Computed values

| formula | space group | case | theory | remark | result |
|---|---|---|---|---|---|
| Ba₂LaTaO₆ | R3̄ | point defect Pd(Ta), 1 in 4 | GGA-PBEsol | - | substitution energy 10.0 eV |
| HfGeO4 | I41/amd | Ga substituting for Ge, 1 in 8 | r²SCAN | - | net spin magnetic moment per cell 1 Bohr magnetons; maximum spin magnetic moment on a single atom 0.136 Bohr magnetons |
| SrPb₂F₆ | Immm | - | HSE | - | theoretical max. energy gap near EF 5.871 eV; theoretical energy gap between occupied and unoccupied states 5.871 eV |
| ScCo | Pm3̄m | point defect Al(Co), 1 in 16 | HSE | doubtful: the moment doesn't fit the electron count, so bands are partly filled on this k-mesh | theoretical energy gap between occupied and unoccupied states 0.000 eV; net spin magnetic moment per cell 5.75 Bohr magnetons; maximum spin magnetic moment on a single atom 1.537 Bohr magnetons |
| ScInAl₂N₄ | C2/m | point defect Pb(Al), 1 in 8 | GGA-PBEsol | doubtful | net spin magnetic moment per cell 0.167 Bohr magnetons; maximum spin magnetic moment on a single atom 0.030 Bohr magnetons |
| (1 0 0) YNiO₃ surface | Pnma | 11.0 Å film | GGA-PBEsol | doubtful | WF 5.6 eV |
| HgGaTeI | P3m1 | - | r²SCAN+D3(BJ) | - | atomic volume 33 Å^3/atom |
| Cd4ZnSe2Te3 | R3m | (11-20) surface, 6.6 Å film | GGA-PBEsol | - | ionisation energy 5.4 eV |
| Sr₃Cd₂P₄ | C2/m | - | r²SCAN-L | - | theoretical band gap 0.0 eV |
| (112̄0) CoPt₂Ni surface | R3̄m | 6.7 Å film | HISS | - | WF 4.7 eV |
| Co₂AgAl₃ | P4/mmm | - | MACE-MPA-0 (machine-learned potential) | - | isotropic shear modulus μ (Hill approximation) 61.48 GPa; E_Hill 162.4 GPa; C11 252.3 GPa; C12 100.0 GPa; C13 128.3 GPa; C33 162.7 GPa |
| (1 1 0) Ga₂SiS surface | I4̄2d | 7.8 Å film | HISS | - | theoretical smallest valence-to-conduction band gap at the same k-point 2.013 eV |
| ZrTiZnGa | I4̄m2 | vanadium-on-Zr substitution, 1 in 8 | GGA-PBEsol | - | substitution energy 0.8 eV |
| (1 1 0) MnGe₄Se₅ surface | I4 | 12.3 Å film | r²SCAN | - | magnetic moment 0.5 μB per atom |
| corundum-type In₂O₃ | R3̄c | point defect Li(In), 25% Li | DFT-LDA | - | net spin magnetic moment per cell 2 Bohr magnetons; maximum spin magnetic moment on a single atom 0.343 Bohr magnetons |
| (1 0 0) CaRhPtGa₂ surface | P4/nmm | 8.5 Å film | HSE | - | electronic density of states near the Fermi level (within about 0.2 eV) 0.271 states/eV per atom |
| Ta11W | Cmmm | (010) surface, 13.9 Å film | r²SCAN | - | E_surf 2.6 J m⁻² |
| AuCu3Al2 | I41/amd | (001) surface, 17.2 Å film | GGA-PBEsol | - | WF 4.6 eV |
| (112̄0) ScNbC₂ surface | P6₃/mmc | 6.4 Å film | HSE03 | doubtful: it includes the strain energy of another functional's geometry | E_surf 2.7 J m⁻² |
| Sn₂GeSi₁₁ | P1 | point defect Ga(Sn) (next to 2 Si and 2 Sn), 1 in 4 | GAM | doubtful: it includes the strain energy of another functional's geometry | substitution energy -0.9 eV |
| Hf₄FePt | P4/mcc | neutral point defect Vac(Pt), 24-atom cell | r²SCAN | - | average outward displacement of the defect's nearest neighbors -0.021 Å; largest atomic shift in the host crystal 0.064 Å |
| Ti2VN3 | P21/m | (010) surface, 4.4 Å film | optB88-vdW | doubtful: it includes the strain energy of another functional's geometry | E_surf 3.0 J m⁻² |
| Mg₂ZnBN₃ | P6₃/mmc | point defect Li(Zn), 1 in 6 | GGA-PBEsol | - | theoretical energy gap between occupied and unoccupied states 0.000 eV |
| (1 0 0) MoNi₂Si₂ surface | P4/mbm | 16.8 Å film | DFT-LDA | - | WF 5.4 eV |
| Co3B | Pnma | - | GGA-PBEsol | - | heat of formation -0.2 eV atom⁻¹ |
| La₅YC₃Se₃ | Cm | - | r²SCAN+SOC | - | effective mass of electrons 0.44 m_0 |
| (1 1 0) Ba₄SrZn₅ surface | P4/mmm | 8.4 Å film | HSE12s | doubtful: it includes the strain energy of another functional's geometry | E_surf 0.5 J m⁻² |
| SnGe₂As₄ | P4̄2m | point defect Ga(Sn), 1 in 4 | PET-OMAD-S (machine-learned potential) | - | substitution energy -0.3 eV |
| (1 0 1) HfTa₂Ge₂ surface | P4/mbm | 12.5 Å film | GGA-PBEsol | - | electronic density of states near the Fermi level (within about 0.2 eV) 0.477 states/eV per atom |
| BiSb₃Se₄Te₂ | Cm | freestanding sheet, 1 layer | PET-MAD-S 1.6+D3(BJ) (machine-learned potential) | - | heat of formation -0.2 eV atom⁻¹ |
| Mg₂CuGaS₄ | I4̄2m | - | HSE | - | theoretical max. energy gap near EF 2.977 eV; theoretical energy gap between occupied and unoccupied states 2.977 eV |
| Co₂PtNi | P4/mmm | neutral point defect Cᵢ, 32-atom cell | GGA-PBEsol | - | electronic density of states near the Fermi level (within about 0.4 eV) 1.168 states/eV per atom; spin polarization around the Fermi energy -55.55 %; net spin magnetic moment per cell 34.13 Bohr magnetons; maximum spin magnetic moment on a single atom 1.754 Bohr magnetons |